Calculated properties

Q: What does r2SCAN give for hexagonal CaPd₄Al₆ (space group No. 187)?
A: The elastic tensor component C11 is 173 GPa, the elastic tensor component C12 is 96.7 GPa, the elastic tensor component C13 is 86.5 GPa, the elastic tensor component C33 is 185 GPa and the elastic tensor component C44 is 48.0 GPa.

Task: estimate the r2SCAN result for orthorhombic Ta₂O₅ (space group No. 51).
Answer: electron DOS mass mde 0.86 m₀, effective DOS Nc (T = 300 K) 2e+19 per cm³, energy difference between the first and second conduction bands 0.43 eV, effective mass of a hole (m*h) 1.9 m₀, hole DOS mass mdh 2.0 m₀ and Nv at 300 K 7.3e+19 per cm³

Task: estimate the r2SCAN result for tetragonal CaFe₄B₄ (space group No. 86).
Answer: cell volume per atom 11 Å³/atom

Task: estimate the r2SCAN+rVV10 result for V2O5 (space group Pnma).
Answer: Bader volume averaged over V sites 7.7 Å³ and Bader volume averaged over O sites 17.0 Å³

Q: What does r2SCAN give for hexagonal ZrRhGe (space group No. 189)?
A: The average net Bader charge per Zr atom is 1.62 e, the average net Bader charge per Rh atom is -0.90 e and the average net Bader charge per Ge atom is -0.72 e.

Task: estimate the r2SCAN result for orthorhombic Pr₃NiGa₁₀ (space group No. 47).
Answer: ε1 at 633 nm 4.2 and ε2 at 633 nm 28

Q: What does r2SCAN give for orthorhombic ordered Ba₀.₅Sr₀.₅Au (space group No. 38)?
A: The interband ε2 at 0.5 eV is 41, the interband ε2 at 0.75 eV is 32, the interband ε2 at 1 eV is 21, the interband ε2 at 1.25 eV is 17, the interband ε2 at 1.5 eV is 12 and the interband ε2 at 2 eV is 4.9.

Q: What does r2SCAN give for orthorhombic Hf₅TiFe₆ (space group No. 71)?
A: The net magnetic moment μ is 0.0 Bohr magnetons per atom.